First-principles data

Crystal	Case	Method	Remark	Local moment on the Pd atom (charge -3, in its PAW sphere) [μB]
cubic La₂O₃	Pd in an interstitial position (Pdᵢ)	r2SCAN	the spin is unsure; a lower state may be missing	0.03